Calculated properties

## Sc₂SnS (R3m, no. 160)
r²SCAN results
reflectance (450 nm): 46 %
reflectance (550 nm): 56 %
reflectance (633 nm): 56 %
reflectance (650 nm): 56 %

## SrPtGa₄ (Cmcm, no. 63)
r²SCAN results
reflectance (450 nm): 63 %
reflectance (550 nm): 68 %
reflectance (633 nm): 68 %
reflectance (650 nm): 69 %